- InB2P2As (P3m1), (11-20) slab, t_film = 7.0 Å: HSE06 (remark: doubtful: it includes the strain energy of another functional's geometry) surface energy γ 0.44 J/m2
- Mg5Cu (P-62m), (10-10) surface, 9.2 Å film: HSE06 (remark: doubtful: it includes the strain energy of another functional's geometry) surface energy γ 0.82 J/m2
- CoCuSn4 (P4/mmm), (101) slab, t_film = 10.8 Å: PBEsol surface energy γ 0.68 J/m2
- rutile-type PdF2 (P42/mnm), (001) surface, 3.5 Å film: r2SCAN surface energy γ 0.63 J/m2
- BaCuGa3 (I4mm), (100) slab, t_film = 4.4 Å: HSE06 (remark: doubtful: it includes the strain energy of another functional's geometry) surface energy γ 0.81 J/m2
- copper gallium telluride (P3m1), (11-20) slab, t_film = 8.5 Å: LDA (remark: doubtful: it includes the strain energy of another functional's geometry) surface energy γ 0.38 J/m2
- SrPdNiAl5 (Imm2), (010) slab, t_film = 10.8 Å: PBEsol surface energy γ 1.43 J/m2
- Fe2PdNi (I4/mmm), (100) slab, t_film = 9.0 Å: EAM (force field) surface energy γ 1.68 J/m2
- Nb4VSn2 (R-3m), (10-11) slab, t_film = 8.0 Å: r2SCAN surface energy γ 2.19 J/m2
- AuAlS2 (P2/c), (110) slab, t_film = 9.4 Å: r2SCAN+D4 surface energy γ 0.84 J/m2
- Ti2BN (Cmcm), (001) surface, 7.5 Å film: r2SCAN surface energy γ 3.00 J/m2
- CaMn4Ge6 (I-42m), (001) slab, t_film = 4.4 Å: MACE-MPA-0 (machine-learned potential) surface energy γ 1.17 J/m2
- β-UCdO4, (010) slab, t_film = 3.5 Å: CHGNet 0.3.0+D3(BJ) (machine-learned potential) surface energy γ 0.47 J/m2
- K2CdSnS4 (I-42m), (001) surface, 13.4 Å film: HSE12s (remark: doubtful: it includes the strain energy of another functional's geometry) surface energy γ 0.77 J/m2
- Sc5RuPd4 (P4/mmm), (110) surface, 4.6 Å film: HSE03 (remark: doubtful: it includes the strain energy of another functional's geometry) surface energy γ 1.39 J/m2
- MoGeO4 (I41md), (110) slab, t_film = 4.5 Å: LDA (remark: doubtful: it includes the strain energy of another functional's geometry) surface energy γ 0.95 J/m2
- Ni4ZnAl3 (P4/mmm), (110) slab, t_film = 6.1 Å: r2SCAN surface energy γ 1.74 J/m2
- ZrAsS (Immm), (100) slab, t_film = 7.2 Å: HSE06 (remark: doubtful: it includes the strain energy of another functional's geometry) surface energy γ 1.32 J/m2
- Ba2GeO2S2 (P21/m), (010) slab, t_film = 15.3 Å: r2SCAN+D3(BJ) surface energy γ 0.63 J/m2
- Nb5Pd4Au (P4/mmm), (110) slab, t_film = 7.9 Å: LDA (remark: doubtful: it includes the strain energy of another functional's geometry) surface energy γ 2.63 J/m2
- CaTl2Br4 (C2/m), (100) slab, t_film = 6.1 Å: PBEsol surface energy γ 0.09 J/m2
- ordered Ta0.2Nb0.8Mn (P4/mmm), (101) slab, t_film = 8.9 Å: PBEsol surface energy γ 3.46 J/m2
- TaMo2C (P63/mmc), (11-20) slab, t_film = 7.5 Å: r2SCAN surface energy γ 2.87 J/m2
- CeTeCl (P4/nmm), (100) slab, t_film = 4.4 Å: PBEsol+D3(BJ) (remark: doubtful: it includes the strain energy of another functional's geometry) surface energy γ 0.65 J/m2